| Compound | Symmetry | Case | Theory | Remark | Result |
|---|---|---|---|---|---|
| orthorhombic RuGeO4 | Cmmm, No. 65 | - | r2SCAN | - | volume 10 Å³ per atom |
| tetragonal FeIr2Zn | P4/mmm, No. 123 | - | PBEsol | not the ground state | density of states within about 0.2 eV of the Fermi level 0.882 states/eV per atom; mean Fermi velocity 3.874 10⁵ m/s; spin polarisation near the Fermi level 17.65 %; shear modulus (Hill average) 109.6 GPa; Young's modulus (Hill average) 286.3 GPa; elastic constant C11 430.9 GPa |
| orthorhombic C18Br6 | Fdd2, No. 43 | pressure: 3 GPa | rVV10 | - | lowest optical phonon at the zone centre (negative if imaginary) 21.64 cm⁻¹ |
| Ag2AlGaO4 | R-3m | - | HSE06 | - | energy of formation -1.6 eV per atom |
| C8H6Te2 | P21/c | - | rVV10 | - | bulk modulus 13 GPa |
| monoclinic Rb4RuO4 | C2/m, No. 12 | - | mBEEF | - | largest spin moment on one atom 1.346 μB |
| Ni5Cu3 | R-3m | - | PBEsol | - | volume 11 Å³ per atom |
| tetragonal Mg2ZnSe2Te | I-4m2, No. 119 | - | SevenNet-0 (machine-learned potential) | - | lowest optical phonon at the zone centre (negative if imaginary) 58.63 cm⁻¹ |
| monoclinic ordered In0.75Al0.25P0.75As0.25 | Cm, No. 8 | - | HSE06@PBE | - | theoretical smallest direct gap 1.589 eV |
| cubic MgTi2O4 | Fd-3m, No. 227 | - | SOGGA | - | volume 11 Å³ per atom |
| rhombohedral BaSrSbI | R3m, No. 160 | - | PBEsol | doubtful | static permittivity 13 |
| monoclinic C14H8S6 | P21/c, No. 14 | pressure: 4 GPa | r2SCAN+D3(BJ) | - | hole mass (harmonic mean over directions) 1.666 m_e |
| antifluorite K2ReCl6 | Fm-3m | - | TASK | not the ground state | net moment 0.3 μB per atom |
| tetragonal LaVO4 | I41/amd | +2% uniaxial strain along [100] | PBEsol | - | energy relative to the unstrained cell 2.961 meV/atom; uniaxial stress, positive in tension 3.176 GPa |
| monoclinic SnNi2SeS2 | C2/m, No. 12 | - | r2SCAN | - | energy of formation -0.4 eV per atom |
| tetragonal Ca2IrZnC | P4/mmm, No. 123 | pressure: 20 GPa | r2SCAN | - | change in volume -17.39 % |
| orthorhombic Sn2MgO3 | Pmn21, No. 31 | +1% (001) biaxial strain | r2SCANh | - | onset of strong absorption (10 per μm) 2.555 eV; reflectance at 589 nm 19.16 %; refractive index at 589 nm 2.557; extinction coefficient at 589 nm 0.000; refractive index at 193 nm 1.644; extinction coefficient at 193 nm 0.892 |
| hexagonal Ir7Pd2 | P-62m, No. 189 | - | PBEsol | - | elastic constant C33 614.7 GPa; elastic constant C44 76.19 GPa; Poisson's ratio (Hill average) 0.379; longitudinal speed of sound in a polycrystal 4.699 km/s; transverse speed of sound in a polycrystal 2.074 km/s; elastic Debye temperature 287.3 K |
| In2Al4As5Sb | P3m1 | at 2 GPa | r2SCAN | - | theoretical band gap 1.0 eV |
| tetragonal LuAlH4F2 | I4/mmm, No. 139 | - | r2SCAN | doubtful | hole mass (harmonic mean over directions) 0.699 m_e |
| tetragonal BaNiPdP4 | I-4m2, No. 119 | - | r2SCAN+rVV10 | - | density of states within about 0.2 eV of the Fermi level 0.356 states/eV per atom |
| rhombohedral CdGd3O | R-3m, No. 166 | -3% axial strain in the [0001] direction | HISS | - | theoretical band gap 0.0 eV |
| hexagonal CoZn8 | P-62m, No. 189 | - | PBEsol | - | net moment 0.0 μB per atom |
| hexagonal InSnCu2 | P-6m2, No. 187 | - | PBEsol | doubtful | energy relative to the P-3m1 order with 50% unlike pairs -5.494 meV/atom |